Simulation summary

Within HSE06 with independent particles, at 420 nm, Ba2ErSbO6 [Fm-3m] (wavelength: 420) (remark: 4f levels left out) is found to have a HSE06 refractive index at 420 nm (for photon energies below the direct gap) of 1.956 and a refractive-index anisotropy Δn at 420 nm from the HSE06 electronic structure (when below the direct energy gap) of 0.000.